Calculated properties

Q: What does PBEsol ΔSCF on r²SCAN+rVV10 geometries give for a surface Co atom (bonded to 9 Co, and to Cl of the adsorbate; 0.1 Å above the adsorbate-free surface's top heavy atom; one of 3 alike) beside reacted SiHCl3 (split into Cl2Si (on Co), H (on Co) and Cl (on Co)) on clean Co(0001) (adsorbed at an areal density of 1.19/nm²) (remark: its lab check passed, but had no case like this; its calibration, in a metal, may not carry over; other products may be lower; about the mean of a spin-split line)?
A: The Co 2p3/2 XPS peak position on a Fermi-referenced binding-energy scale calibrated with one measured line is 778.13 eV.

Q: What does RPBE ΔSCF on r²SCAN+rVV10 geometries give for a surface Co atom (bonded to H and 7 Si; 0.5 Å below the adsorbate-free surface's top heavy atom) beside adsorbed atomic H on bare CoSi2(111), ending in a Si-Co-Si trilayer (coverage 0.91 per nm²) (remark: its lab check passed, but had no case like this; its calibration, in a metal, may not carry over)?
A: The Co 2p3/2 XPS peak position on a Fermi-referenced binding-energy scale calibrated with one measured line is 778.47 eV.